DFT results

## Co–Ta pair (neutral atoms, isolated), lowest electronic state found
scalar-relativistic r2SCAN results
HOMO eigenvalue at an interatomic distance of 0.3 Å: -4.47 eV
HOMO eigenvalue at an interatomic distance of 0.35 Å: -6.24 eV
HOMO eigenvalue at an interatomic distance of 0.4 Å: -6.04 eV
HOMO eigenvalue at an interatomic distance of 0.45 Å: -5.11 eV
HOMO eigenvalue at an interatomic distance of 0.5 Å: -4.59 eV
HOMO eigenvalue at an interatomic distance of 0.6 Å: -3.88 eV

## β-Si3N4 in P63/m, Al on Si's site next to interstitial H, charge 0, atom: N with 2 Si at 1.69 Å and 1 Al at 1.80 Å, 1.8 Å from the defect
r2SCAN results
ground-state Bader charge of N: -2.32 e
Δq_Bader(N) relative to the pristine bulk: -0.01 e

## gaseous Mn(MeCp)(CO)2, name: dicarbonyl(methylcyclopentadienyl)manganese
ωB97M-V without VV10//ωB97X-D3(BJ) results
remark: a ground state's spin is unsure
electric dipole moment: 1.79 D

## SiCH3 adsorbed on C54-TiSi2(111) with Si termination
RPBE//rev-vdW-DF2 results
remark: the same calculation in rev-vdW-DF2 missed its lab check
formation energy referenced to gas-phase CH4, SiH4 and H2: 0.55 eV

## wurtzite GaN in P63mc, Na on Ga's site, charge -2
r2SCAN results
on-site spring constant k_min of sodium in the most compliant direction: 7.9 eV/Å²
middle eigenvalue of the on-site force-constant matrix of Na: 9.1 eV/Å²
on-site IFC of Na (stiffest axis): 9.1 eV/Å²

## elementary step Ru(CH2C(CH)CH2)(CO)3* → Ru(CO)3* + CH2C(CH)CH2* over the Ru(10-11) slab
optB88-vdW//rev-vdW-DF2 results
remark: this method puts whole depositions too far uphill; a ligand is bound by another atom than usual
ΔE_rxn (species adsorbed separately): 0.08 eV

## bare TiN(100) substrate compared with an amorphous Si3N4 substrate exposing 4.3 NH2 and 4.3 NH sites per nm², initial uptake of bis(ethylcyclopentadienyl)ruthenium after the inhibitor 1,2,4-triazole (100 Pa; a full layer wherever it stays), precursor at 10 Pa
transition-state theory on rev-vdW-DF2//r2SCAN+rVV10 (no better than guessing on published processes) results
remark: this method missed its lab check on sticking probabilities; first steps on ideal surfaces, not a film's selectivity; one patch of a glass that a learned potential made; the slab has a lower form; this approach missed its lab check on selectivity; uptake on Si3N4 is rough; uptake on TiN(100) may be too low
orders of magnitude in uptake-rate ratio, TiN(100) over Si3N4, at 150 °C: -13.7
orders of magnitude in uptake-rate ratio, TiN(100) over Si3N4, at 250 °C: -11.0
orders of magnitude in uptake-rate ratio, TiN(100) over Si3N4, at 350 °C: -9.1

## gaseous Mo(CO)2(PF3), name: dicarbonyl(trifluorophosphine)molybdenum
binary-encounter-Bethe (BEB) theory on Hartree-Fock orbitals with an ωB97M-V threshold results
remark: not checked against measurements; Hartree-Fock's electronic state may differ from DFT's
total ionisation cross section σ_ion for 10 eV electrons: 0.535 Å²
total ionisation cross section σ_ion for 12 eV electrons: 1.41 Å²
total ionisation cross section σ_ion for 15 eV electrons: 2.57 Å²
total ionisation cross section σ_ion for 20 eV electrons: 4.84 Å²
total ionisation cross section σ_ion for 30 eV electrons: 9.49 Å²
total ionisation cross section σ_ion for 50 eV electrons: 13.9 Å²

## interstitial H2O (molecular or as 2 OH) in a-In-Ga-Zn-O with In:Ga:Zn = 2:1:2, at a site beside a void where it rests at charge 0 as two hydroxyls, with O bonded to In at 2.11 Å, In at 2.22 Å, and O bonded to Ga at 1.85 Å, In at 2.16 Å
HISS results
remark: a learned potential made the glass; not checked against measurements, and a related check on crystals missed; one site in one model
dissociation energy ΔE_diss (intact molecule → two hydroxyls): -0.42 eV

## OH-covered amorphous SiO2 (4.1 nm⁻²), etch step (*O)2SiF2 + HF(g) + HF(g) → (*O)SiF3 + *OH + HF(g) (HF breaking the Si-O back bond, with a second HF as the proton's relay; once the site has reacted with 1 HF), at a site where one Si atom starts bonded to F at 1.57, F at 1.58, O at 1.59, O at 1.61 Å, 1.45 nm² cell
transition-state theory on ωB97M-V//r2SCAN+rVV10 results
remark: r2SCAN+rVV10 missed its lab check on barriers; one patch of a glass that a learned potential made; one site of one small amorphous model; the surface is metastable, as it has a lower form
log10 of the rate constant (s⁻¹) from the adsorbed state at 25 °C: -10.0
log10 of the rate constant (s⁻¹) from the adsorbed state at 250 °C: -1.0
log10 of the rate constant (s⁻¹) from the adsorbed state at 600 °C: 3.8

## gaseous Cu(acac)2, acac: acetylacetonate
PBE0-D3(BJ) results
μ: 0.00 D
E_HOMO: -6.42 eV
calculated ΔE_HOMO-LUMO: 4.83 eV
zero-point vibrational energy: 594.1 kJ mol⁻¹
entropy S°(T) at T = 298 K: 558 J/(mol K)

## alpha-aluminum oxide, Ir-for-Al substitution (Ir_Al), net spin 0 μB at charge 0 and 1 μB at charge -1
r2SCAN results
remark: such energies were too low in their lab check
vertical electron photoionization energy of the defect in charge state -1: 3.34 eV
E_em for hole capture at q = -1 (vertical, if radiative): 3.81 eV

## peroxo species hosting self-trapped holes (charge state +2) in amorphous In-Ga-Zn-O (cation composition 4:1:1), Fermi level at the conduction band minimum, against the perfect film
r2SCAN results
remark: a learned potential made the glass; not checked against measurements, and a related check on crystals missed
standard deviation over sites at the top of the valence band of the formation energy (charge +2): 0.14 eV

## (31-40)-oriented 180° domain wall in CdS with the wurtzite structure, an IDB* with a kink every 3½ cells, whose step moves those kinks, at -3% biaxial strain across the polar axis
r2SCAN+rVV10 results
remark: not checked against measurements; small changes of the gap are unreliable
calculated bandgap (of a single domain, on the supercell's k-mesh): 1.51 eV
calculated bandgap (with the walls, on the supercell's k-mesh): 1.55 eV
VBM shift relative to a single domain: 0.02 eV
E_c − E_c(single domain): 0.06 eV

## otherwise H-saturated Si(001)(2×1), reaction SiH2Cl* + H* → SiH2* + HCl(g) (elimination from an adsorbed fragment; the group's Cl leaves with the other site's H) at the two atoms of one dimer (Ge-SiH2Cl and Ge-H), 2.36 nm² cell
RPBE//r2SCAN+rVV10 results
remark: not checked against measurements; the path's product lies well above the lowest
energy change of reaction, final state = separated products: 2.46 eV
surface reaction energy excluding product desorption: 2.47 eV
product desorption energy: -0.01 eV

## gas-phase reaction InMe2(nPr) → InMe2 + nPr
a collision-limit estimate on ωB97M-V//PBE0-D3(BJ) results
remark: not checked against measurements
common logarithm of an upper bound on the high-pressure-limit rate constant in s⁻¹ at 200 °C: -8.3
common logarithm of an upper bound on the high-pressure-limit rate constant in s⁻¹ at 300 °C: -3.4
common logarithm of an upper bound on the high-pressure-limit rate constant in s⁻¹ at 400 °C: 0.0